| compound | symmetry | system | functional | remark | E_strain [meV per atom] |
|---|---|---|---|---|---|
| InAl7N8 | P3m1 | -2% (10-10) biaxial strain | PBEsol | doubtful | 10.69 |